Simulation summary

crystal, case, theory, remark, harmonic wavenumber [cm-1], harmonic wavenumber with D in place of H [cm-1]
α-cristobalite SiO2(101) with 4.9 single silanols per nm², "band of the O-H stretch of weakly hydrogen-bonded OH bonded to Si (one mode per cell) at the reacting site after the step O-SiMe3* + GaMe3 → O-GaMe2* + SiMe4 (earlier: SiMe3(NMe2) binds at O-H and loses NMe2 as HNMe2), 1.6 nm² cell", r2SCAN+rVV10, such values missed their lab check in r2SCAN+rVV10; the product may have lower forms, 3646, 2657